Ga$_3$PtNi$_2$ (Cmmm)
functional: DFT (PBE)
volume: 15.7 Å³ per atom

Na2LiGa3Te6 (I4/mcm)
functional: r2SCAN+rVV10
volume: 27.7 Å³ per atom

CuRaTeF (P4/nmm)
functional: DFT (PBEsol)
volume: 23.4 Å³ per atom

AuSrN (F$\bar{4}$3m)
functional: r2SCAN meta-GGA
volume: 19.0 Å³ per atom